DFT results

## a-InGaZnO4 (cooling rate 270 K/ps), O atom (bonded to 2 In and 1 Zn; 3.64 Å from the defect) at interstitial H (charge -1; as a hydroxyl; nearest metals Ga at 2.4 Å, In at 2.6 Å, In at 2.6 Å, Zn at 3.0 Å and Ga at 3.2 Å)
HSE06 on r2SCAN geometries results
remark: such values missed their lab check; a learned potential made the glass; it may ionize in a larger cell; metals trap two of the electrons, and in HSE06 such forms are almost never as stable as charge +1; includes a lasting rearrangement of the glass
¹⁷O C_Q: 5.01 MHz